| crystal | system | method | remark | result |
|---|---|---|---|---|
| InGaZnO₄ (amorphous, low density, 5.24 g/cm³) | O atom (bonded to 1 In and 2 Zn; 3.20 Å from the defect) at an O vacancy holding one H (charge -1; as H on metal; the missing O was bonded to 2 In and 2 Zn; nearest metals Zn at 2.1 Å, In at 2.2 Å, In at 2.3 Å, Zn at 2.3 Å and Ga at 3.4 Å) | HSE06 on r2SCAN geometries | such values missed their lab check; a learned potential made the glass; it may ionize in a larger cell; metals trap two of the electrons, and in HSE06 such forms are almost never as stable as charge +1 | nuclear quadrupole coupling constant C_Q of ¹⁷O 4.68 MHz |
| amorphous 1:2:1 indium-gallium-zinc oxide | O atom (bonded to 2 In, 1 Ga and 1 Zn; 2.74 Å from the defect) at an O vacancy holding two H (charge 0; as two H on metals; the missing O was bonded to 3 In; nearest metals In at 2.1 Å, In at 2.1 Å, In at 2.1 Å, Ga at 3.2 Å and Zn at 3.7 Å) | DFT (r2SCAN) | such values missed their lab check; a learned potential made the glass | nuclear quadrupole coupling constant C_Q of ¹⁷O -2.30 MHz; quadrupole asymmetry parameter η 0.80 |